DFT results

VReS₂Te₂ (space group P6̄m2, No. 187) / LDA (VWN) / D(E) averaged from about 0.2 eV below to about 0.2 eV above E_F 0.508 states/eV per atom
wurtzite cadmium selenide (space group P6₃mc, No. 186), -2% uniaxial strain along [0001] / PBEsol / lowest zone-center optical phonon frequency (negative if imaginary) 31.65 cm^-1
SnTiMoS6 (space group Cm) / rev-vdW-DF2 / lattice parameter a 12.96 Å / b lattice parameter 3.412 Å / unit-cell parameter c 8.304 Å / theoretical density 4.249 g cm⁻³ / mean NN distance 2.443 Å / conventional unit-cell parameter β 104.4 degrees
ordered CsCl₀.₅Br₀.₅ (space group R3̄m, No. 166) / PET-OMat-S+D3(BJ) (machine-learned potential) (remark: without LO-TO splitting) / ω_max(Γ) 113 cm^-1
Co2NBr (space group P-4m2) / PET-MAD-S 1.6 (machine-learned potential) / lowest zone-center optical phonon frequency (negative if imaginary) 103.8 cm^-1
NaBiTe2 (space group Fdd2) / HSE06 / theoretical E_gap 1.29 eV
YSc₂InN₄ (space group R3̄m, No. 166), -3.6% uniaxial strain along [0001] / PBEsol / lowest zone-center optical phonon frequency (negative if imaginary) 106.2 cm^-1 / average high-frequency dielectric constant 10.12 / direction-averaged n(0) 3.182
WC-type niobium nitride (space group P6̄m2, No. 187) / PBE / lowest zone-center optical phonon frequency (negative if imaginary) 505.4 cm^-1
KAuC₂N₂ (space group R3̄, No. 148) / SCAN (remark: doubtful: it includes the strain energy of another functional's geometry) / heat of formation -0.19 eV atom⁻¹
GaAlP2 (space group P3m1), on the lattice of GaAlAs2 / PBE / lowest zone-center optical phonon frequency (negative if imaginary) 100.5 cm^-1
Ti2WMoAl12 (space group I4/mmm), at 6 GPa / PBEsol / D(E) averaged from about 0.4 eV below to about 0.4 eV above E_F 0.323 states/eV per atom
ScBi₂AlO₆ (space group R3, No. 146), +2% biaxial strain in the (0001) plane / PBEsol / elastic strain energy 9.620 meV/atom / average of the two in-plane principal stresses (tension taken as positive) 6.402 GPa
ordered Hf₀.₂Zr₀.₈O₂ (space group R3̄m, No. 166) / r2SCAN / volume 10.9 A^3/atom
ordered Mg₀.₂₅Zn₀.₇₅O (space group Cm, No. 8), +1% uniaxial strain along [001] / PBE / m_e* 0.21 m₀
ordered WS₀.₇₅Se₁.₂₅ (space group P3m1, No. 156), +2% biaxial strain in the (0001) plane, other dimensions held / r²SCAN+D3(BJ) / mean NN distance 2.494 Å / shortest S nearest-neighbour distance 2.432 Å / longest center-to-vertex distance in the S coordination polyhedron 2.441 Å
LaNi₂P₂ (space group I4/mmm, No. 139), on the lattice of LaNi2Ge2 / PBEsol / D(E) averaged from about 0.2 eV below to about 0.2 eV above E_F 0.558 states/eV per atom
Ti2TaVSi4 (space group Pmmm) / RPBE (remark: doubtful: it includes the strain energy of another functional's geometry) / heat of formation -0.34 eV atom⁻¹
PbRuO3 (space group Pm-3m) / SevenNet-0 (machine-learned potential) / G_Hill 19.33 GPa / Young's modulus E in the Hill approximation 55.85 GPa / elastic tensor component C11 173.9 GPa / elastic tensor component C12 166.0 GPa / elastic tensor component C44 47.19 GPa / VRH Poisson's ratio 0.445
AgInAu₂Sn (space group P3m1, No. 156), +1.2% biaxial strain in the (10-10) plane / PBE / D(E) averaged from about 0.2 eV below to about 0.2 eV above E_F 0.357 states/eV per atom / average of the two in-plane principal stresses (tension taken as positive) 0.390 GPa
Cd₃HgZnS₅ (space group Cm, No. 8) / Stillinger-Weber (force field) (remark: without LO-TO splitting) / ω_max(Γ) 431 cm^-1
HfNbC₂ (space group P4/mmm, No. 123), +4.5% biaxial strain in the (001) plane / r2SCAN / D(E) averaged from about 0.2 eV below to about 0.2 eV above E_F 0.284 states/eV per atom / average Fermi velocity 7.440 10⁵ m/s / elastic strain energy 84.02 meV/atom / average of the two in-plane principal stresses (tension taken as positive) 22.26 GPa
ordered FeS₀.₂₅Te₀.₇₅ (space group Pmm2, No. 25), +1% biaxial strain in the (100) plane / PET-OMat-S (machine-learned potential) / elastic strain energy 0.365 meV/atom / average of the two in-plane principal stresses (tension taken as positive) 0.115 GPa
In₂GeSiO₇ (space group Cm, No. 8), +2% uniaxial strain along [010] / SevenNet-l3i5 (machine-learned potential) / volume 13.0 A^3/atom
ZrPtS₄, 2D sheet / HSE06@PBE / theoretical smallest valence-to-conduction band gap at the same k-point 1.976 eV
Pb₂FeNbO₆ (space group P4/mmm, No. 123), +1% biaxial strain in the (100) plane / WC / magnetic moment per atom 0.42 μ_B/atom
MnRu₆Al (space group P4/mmm, No. 123) / revPBE / magnetic moment per atom 0.09 μ_B/atom
beta-iron selenide (space group P4/nmm, No. 129) / LDA (remark: doubtful: the cells may be in different spin or electronic states, so their differences needn't come from the stated change) / bulk modulus 69 GPa; vs experimental value: bulk modulus 31 GPa (high-resolution neutron powder diffraction)
sodium bismuth sulfide (space group R3̄m, No. 166), +1.5% biaxial strain in the (0001) plane / MACE-MPA-0 (machine-learned potential) / volume 25.0 A^3/atom
PZT 50/50 (space group P4mm, No. 99) / PBEsol (remark: without LO-TO splitting) / ω_max(Γ) 783 cm^-1
Li₄TaCo₃O₈ (space group R3̄m, No. 166), -3% uniaxial strain along [0001] / PBEsol (remark: doubtful) / magnetic moment per atom 0.62 μ_B/atom
ordered Sn₀.₅Ge₀.₅ (space group Imm2, No. 44), +3.6% uniaxial strain along [010] / revPBE / D(E) averaged from about 0.2 eV below to about 0.2 eV above E_F 0.112 states/eV per atom / elastic strain energy 8.630 meV/atom / uniaxial stress σ (positive in tension) 2.297 GPa
L11 CuPt (space group R-3m), on the lattice of NiPt / PBEsol / c-axis resistivity scaling figure of merit (ρ_0λ) 14.68 10⁻¹⁶ Ω m²